Simulation summary

Formula; Symmetry; Theory; Result
Ca2RuO4; Pbca; r²SCAN; "magnitude of e²qQ/h at the Ru site 106 MHz; highest nuclear quadrupole resonance frequency of ruthenium 31.7 MHz"
GaMnO3; Cmcm, no. 63; r2SCAN+U; "effective electron mass in the a direction 0.84 m0; conduction-band effective mass along c 1.4 m0; me* along b 7.2 m0"
PtPd12Fe3; P4/mmm, no. 123; r²SCAN; computed VBM–CBM gap 0.0 eV
CaRh2Sn2; I4/mmm; r²SCAN; "shear modulus G 34.7 GPa; Young's modulus (Y) 92.5 GPa; Poisson's coefficient ν 0.33; density ρ 7.40 g/cm3; bulk modulus 91.6 GPa; A^U 0.27"
Nb4CS5; C2/m, no. 12; r²SCAN; "4d orbital population per Nb atom (occupied states) 4.0; 2p orbital population per C atom (occupied states) 3.2; occupied C 2p band center relative to the Fermi level -5.25 eV; 3p orbital population per S atom (occupied states) 4.5; occupied S 3p band center relative to the Fermi level -4.08 eV"
Au5IrSc6; Cmmm, no. 65; r²SCAN; "ħω_p 4.77 eV; RMS Fermi velocity 5.24 ×10⁵ m/s; ρλ 12.1 ×10⁻¹⁶ Ω m²; min. plasma freq. 4.22 eV; maximum plasma energy ħω_p 5.47 eV; ρλ along the most favorable axis 9.90 ×10⁻¹⁶ Ω m²"
Ta3VMn4; P4/mmm; r²SCAN; "size of the spin moment per vanadium atom with spin-orbit interaction included 1.89 μB; net spin magnetisation including spin-orbit coupling 1.56 μB per formula unit"
CoCe2Ge; P2_1/m, no. 11; r²SCAN; "5d orbital population per Ce atom (occupied states) 2.4; occupied Ce 5d band center relative to the Fermi level -2.08 eV; 4f orbital population per Ce atom (occupied states) 1.1; occupied Ce 4f band center relative to the Fermi level -1.03 eV; 3d orbital population per Co atom (occupied states) 7.8; occupied Co 3d band center relative to the Fermi level -2.45 eV"